We ran rev-vdW-DF2 on Hf2S2TeSe (space group Pm) (remark: doubtful: it includes the strain energy of another functional's geometry) and found that its energy relative to the composition-weighted average of HfSSe and HfSTe in their P21/m forms is 3.407 meV atom⁻¹.